{"compound": "SnF4", "space_group": "I4/mmm, tetragonal", "system": "2D slab, 2 ML", "method": "HSE06@PBE", "computed band gap Eg [eV]": 6.02}
{"compound": "Pd", "space_group": "Fm-3m", "system": "(110) surface, 13.9 Å film", "measured": "work function = 5.2 eV (single crystal, (110) face, photoemission)", "method": "DFT-PBE", "E_vac − EF [eV]": 4.87}
{"compound": "TlAlPAs", "space_group": "R3m, rhombohedral", "system": "Sn on the Tl site (next to 1 As and 3 P), sublattice concentration 1/8", "method": "DFT-r2SCAN", "remark": "doubtful: it includes the strain energy of another functional's geometry", "substitution energy [eV]": 0.09}
{"compound": "HfZrTiN3", "space_group": "P3m1", "system": "neutral C interstitial, 24-atom cell", "method": "DFT (LDA)", "density of electronic states g(E) within roughly 0.4 eV on either side of the Fermi level [states/eV per atom]": 0.295}
{"compound": "PtAu(110) surface", "space_group": "P4/mmm, tetragonal", "system": "t_film = 10.1 Å", "method": "DFT-PBE", "E_vac − EF [eV]": 5.55}
{"compound": "Ga3B2As5", "space_group": "Cm, monoclinic", "system": "neutral interstitial B, 30-atom simulation cell", "method": "DFT-PBEsol", "maximum host-atom displacement [angstrom]": 0.940}
{"compound": "Na3SbO4", "space_group": "P2/c, monoclinic", "method": "LAK", "remark": "doubtful", "harmonic mean of the directional hole effective masses [m_0]": 3.466}
{"compound": "ZnTe(110) surface", "system": "t_film = 6.6 Å", "measured": "ZnTe (cubic, F-43m): electron affinity = 3.53 eV (298 K)", "method": "DFT (LDA)", "conduction band minimum below the vacuum level [eV]": 3.67}